Calculated properties

trigonal V$_{2}$W$_{4}$C$_{3}$N$_{3}$ (P3m1) (in the unit cell of Nb$_{2}$W$_{4}$C$_{3}$N$_{3}$) was studied in PBEsol+DMFT, where its maximum dynamically screened moment of a d shell in the paramagnetic state equals 0.155 μB, its maximum instantaneous local moment of a d shell equals 1.781 μB and its QP mass enhancement equals 1.111.
rhombohedral CoNiAl$_{5}$ (R3m) was studied in PBEsol+DMFT, where its maximum dynamically screened moment of a d shell in the paramagnetic state equals 0.330 μB, its maximum instantaneous local moment of a d shell equals 1.395 μB and its QP mass enhancement equals 1.458.
rhombohedral KRhSe$_{2}$ (R$\bar{3}$m) was studied in PBEsol+DMFT, where its maximum dynamically screened moment of a d shell in the paramagnetic state equals 0.000 μB and its maximum instantaneous local moment of a d shell equals 1.166 μB.
tetragonal FeCo$_{5}$Ga$_{2}$ (I4/mmm) (ε_[100] = +2%, uniaxial) was studied in PBEsol+DMFT, where its maximum dynamically screened moment of a d shell in the paramagnetic state equals 2.528 μB and its maximum instantaneous local moment of a d shell equals 2.756 μB.
monoclinic MnPtO$_{4}$ (C2/m) was studied in PBEsol+DMFT, where its maximum dynamically screened moment of a d shell in the paramagnetic state equals 3.000 μB and its maximum instantaneous local moment of a d shell equals 3.190 μB.
Within PBEsol+DMFT, Ta6FeSb2 (P-62m) is found to have a maximum dynamically screened moment of a d shell in the paramagnetic state of 0.153 μB, a maximum instantaneous local moment of a d shell of 1.743 μB and a QP mass enhancement of 1.049.
Within PBEsol+DMFT, tetragonal Mn$_{3}$Co$_{4}$Ga (P4/mmm) is found to have a maximum dynamically screened moment of a d shell in the paramagnetic state of 3.345 μB and a maximum instantaneous local moment of a d shell of 3.546 μB.
Within PBEsol+DMFT, orthorhombic Nd$_{2}$Co$_{2}$Al (Immm) (at a pressure of 10 GPa) is found to have a maximum dynamically screened moment of a d shell in the paramagnetic state of 0.126 μB, a maximum instantaneous local moment of a d shell of 1.401 μB and a QP mass enhancement of 1.234.